formula  space group  method  C_abs/V of a small sphere in water (400–700 nm) [μm²/μm³]  C_abs/V of a small sphere in water (700–1350 nm) [μm²/μm³]
BaPdAsO6  P312  r2SCAN  4.7  6.8
TaVWMo  F-43m  r2SCAN  11  4.6
La2OsAgC  P4/mmm  r2SCAN  21  6.0
CaAuAl  P4/nmm  r2SCAN  19  5.2
ZrWSi  Pnma  r2SCAN  12  5.0
TaNi9Si2  P4/mmm  r2SCAN  13  2.6
VZn  P4/mmm  r2SCAN  7.5  5.0
Sr4InSnN2  Amm2  r2SCAN+rVV10  22  6.5
Sc4Pd2ZnGa  R-3m  r2SCAN  21  12
Ba3Pd2As2  Immm  r2SCAN+rVV10  14  4.9
PdAuZn  I4mm  r2SCAN  28  2.9
La2RhIn6Sn2  P4/mmm  r2SCAN  16  4.0
Sr2RhPt3  R-3m  r2SCAN  21  4.3
Ba4Ag2O  I4/mmm  r2SCAN  33  14
LaSc4In5  P4/mmm  r2SCAN  16  4.6
WNiIr  Imm2  r2SCAN  8.7  3.3
Sr5Al6  P-6m2  r2SCAN  20  6.9
Sc3PtAg2  Cmmm  r2SCAN  29  8.3
ZrNi2Cu  Pmmn  r2SCAN  13  4.4
C15 CaPd2  -  r2SCAN  22  4.3
Sr2AuAl3  Fmmm  r2SCAN  33  5.6
BaMg4Si2  Cmmm  r2SCAN  12  4.4
Y3PdSi3  C2/m  r2SCAN  14  7.4
YIrZn2  Pnma  r2SCAN  14  6.3